SevenNet-0 (machine-learned potential) run on rhombohedral Ag3SnSe3 in R-3, neutral Se antisite on the Sn site (Se_Sn), 28-atom cell, from the pure elements finished: formation energy = 1.61 eV
SevenNet-0+D3(BJ) (machine-learned potential) run on trigonal SnPtSe4 in P-3m1, neutral Pt monovacancy (V_Pt), 48-atom cell, from the pure elements finished: formation energy = 2.16 eV